DFT-r2SCAN gives K3Tb(PO4)2 in P21/m, No. 11 an E_f of -2.84 eV atom⁻¹. r2SCANh gives (H3O)KSO4 in P21/c, No. 14 a magnetic moment of 0.00 μ_B/atom. DFT-PBE gives Ba4MnFe3O12 in Im-3 a largest atom-resolved magnetic moment of 2.83 μB, a saturation magnetization of 0.42 T, a magnitude of the spin polarization at the Fermi level of 98 % and a FM stabilisation energy against the most favourable competing order of -0.4 meV per magnetic atom. RPBE gives Th5Si3N in P63/mcm (compare: mixture) a RPBE equilibrium volume of 24.08 Å³/atom and a RPBE formation energy of -0.787 eV atom⁻¹.